Computed values

SiH$_3$(NiPr$_2$) adsorbed on H-terminated Si(100)-(2×1) with one H per dimer atom (non-dissociative adsorption, θ = 0.85 nm⁻²) was studied in r2SCAN+rVV10 (remark: not checked against measurements), where its E$_{ads}$ (negative for stable adsorption) equals -0.44 eV.
atomic F/MgO(100), clean surface (surface coverage 0.71 /nm²) was studied in HSE06-D3//r2SCAN+rVV10 (remark: not checked against measurements), where its E$_{ads}$ (negative for stable adsorption) equals -1.37 eV and its adsorption energy relative to ½ F$_2$ equals -0.60 eV.